Calculated properties

* a free-standing (001) film of 6 cation layers cut from monoclinic (P21/c) Hf0.5Zr0.5O2, Hf and Zr in alternate planes, 2×1 cell, bare, doped with 1 Ta for Hf and 1 N for O per 53 Å² cell, dopants in the outermost cation layer at the face with the lower vacuum level before doping: r²SCAN+rVV10 (remark: this method missed its lab check) segregation energy from the film center, negative if favorable -0.638 eV per Ta